Calculated properties

crystal	symmetry	functional	result
C5H7N5O6	#2	r2SCAN + SOC	energy separation of the spin-split valence bands 0.00 meV; valence-band spin-splitting coefficient α 0.00 eV Å; conduction-band spin splitting Δc 0.00 meV; coefficient α of the linear-in-k spin splitting in the conduction band 0.00 eV Å
CaTiN2	P4/nmm	r2SCAN + SOC	energy separation of the spin-split valence bands 0.00 meV; valence-band spin-splitting coefficient α 0.00 eV Å; conduction-band spin splitting Δc 0.00 meV; coefficient α of the linear-in-k spin splitting in the conduction band 0.00 eV Å
ZnAl2Te4	Fd-3m	r2SCAN + SOC	energy separation of the spin-split valence bands 0.00 meV; valence-band spin-splitting coefficient α 0.00 eV Å; conduction-band spin splitting Δc 0.00 meV; coefficient α of the linear-in-k spin splitting in the conduction band 0.00 eV Å
ordered Sr0.8Ca0.2Te	#139	r2SCAN + SOC	energy separation of the spin-split valence bands 0.00 meV; valence-band spin-splitting coefficient α 0.00 eV Å; conduction-band spin splitting Δc 0.00 meV; coefficient α of the linear-in-k spin splitting in the conduction band 0.00 eV Å
barium zirconium telluride Ba2ZrTe4	#11	r2SCAN + SOC	energy separation of the spin-split valence bands 0.00 meV; valence-band spin-splitting coefficient α 0.00 eV Å; conduction-band spin splitting Δc 0.00 meV; coefficient α of the linear-in-k spin splitting in the conduction band 0.00 eV Å
C10H9ClN2O6	#2	r2SCAN + SOC	energy separation of the spin-split valence bands 0.00 meV; valence-band spin-splitting coefficient α 0.00 eV Å; conduction-band spin splitting Δc 0.00 meV; coefficient α of the linear-in-k spin splitting in the conduction band 0.00 eV Å
Ba3InB9O18	#176	r2SCAN + SOC	energy separation of the spin-split valence bands 0.00 meV; valence-band spin-splitting coefficient α 0.00 eV Å; conduction-band spin splitting Δc 0.00 meV; coefficient α of the linear-in-k spin splitting in the conduction band 0.00 eV Å
strontium palladium oxide Sr4Pd4O11	#6	r2SCAN + SOC	energy separation of the spin-split valence bands 9 meV; valence-band spin-splitting coefficient α 0.11 eV Å; conduction-band spin splitting Δc 10 meV
cesium calcium chloride Cs4CaCl6	#167	r2SCAN + SOC	energy separation of the spin-split valence bands 0.00 meV; valence-band spin-splitting coefficient α 0.00 eV Å; conduction-band spin splitting Δc 0.00 meV; coefficient α of the linear-in-k spin splitting in the conduction band 0.00 eV Å
aluminum tin selenide Al2SnSe4	#87	r2SCAN + SOC	energy separation of the spin-split valence bands 0.00 meV; valence-band spin-splitting coefficient α 0.00 eV Å; conduction-band spin splitting Δc 0.00 meV; coefficient α of the linear-in-k spin splitting in the conduction band 0.00 eV Å
Rb2MgGeTe4	#121	r2SCAN + SOC	energy separation of the spin-split valence bands 0.00 meV; conduction-band spin splitting Δc 0.00 meV; coefficient α of the linear-in-k spin splitting in the conduction band 0.07 eV Å
magnesium indium sulfide	#2	r2SCAN + SOC	energy separation of the spin-split valence bands 0.00 meV; valence-band spin-splitting coefficient α 0.00 eV Å; conduction-band spin splitting Δc 0.00 meV; coefficient α of the linear-in-k spin splitting in the conduction band 0.00 eV Å
C8H24N2O4S	#137	r2SCAN + SOC	energy separation of the spin-split valence bands 0.00 meV; valence-band spin-splitting coefficient α 0.00 eV Å; conduction-band spin splitting Δc 0.00 meV; coefficient α of the linear-in-k spin splitting in the conduction band 0.00 eV Å
simonite TlHgAs3S6	-	r2SCAN + SOC	energy separation of the spin-split valence bands 0.00 meV; valence-band spin-splitting coefficient α 0.00 eV Å; conduction-band spin splitting Δc 0.00 meV; coefficient α of the linear-in-k spin splitting in the conduction band 0.00 eV Å
C10H8Cu3I3N2S	P-1	r2SCAN + SOC	energy separation of the spin-split valence bands 0.00 meV; valence-band spin-splitting coefficient α 0.00 eV Å; conduction-band spin splitting Δc 0.00 meV; coefficient α of the linear-in-k spin splitting in the conduction band 0.00 eV Å
C15H23AlSi	#2	r2SCAN + SOC	energy separation of the spin-split valence bands 0.00 meV; valence-band spin-splitting coefficient α 0.00 eV Å; conduction-band spin splitting Δc 0.00 meV; coefficient α of the linear-in-k spin splitting in the conduction band 0.00 eV Å
KClO3 phase II	R3m	r2SCAN + SOC	energy separation of the spin-split valence bands 0.00 meV; conduction-band spin splitting Δc 0.00 meV
Cs4USe5	I4	r2SCAN + SOC	energy separation of the spin-split valence bands 1 meV; conduction-band spin splitting Δc 6 meV
thallium scandium zirconium selenide Tl2Sc2ZrSe6	#12	r2SCAN + SOC	energy separation of the spin-split valence bands 0.00 meV; valence-band spin-splitting coefficient α 0.00 eV Å; conduction-band spin splitting Δc 0.00 meV; coefficient α of the linear-in-k spin splitting in the conduction band 0.00 eV Å
Li2SeO4	R-3	r2SCAN + SOC	energy separation of the spin-split valence bands 0.00 meV; valence-band spin-splitting coefficient α 0.00 eV Å; conduction-band spin splitting Δc 0.00 meV; coefficient α of the linear-in-k spin splitting in the conduction band 0.00 eV Å
lutetium yttrium oxide LuY3O6	#5	r2SCAN + SOC	energy separation of the spin-split valence bands 40 meV; valence-band spin-splitting coefficient α 0.12 eV Å; conduction-band spin splitting Δc 0.00 meV
C10H12INO6S	#1	r2SCAN + SOC	energy separation of the spin-split valence bands 0.00 meV; conduction-band spin splitting Δc 12 meV
BaGa2Sb2O7	#155	r2SCAN + SOC	energy separation of the spin-split valence bands 0.00 meV; conduction-band spin splitting Δc 9 meV
cesium rubidium chromium oxide CsRb3Cr2O8	#164	r2SCAN + SOC	energy separation of the spin-split valence bands 0.00 meV; valence-band spin-splitting coefficient α 0.00 eV Å; conduction-band spin splitting Δc 0.00 meV; coefficient α of the linear-in-k spin splitting in the conduction band 0.00 eV Å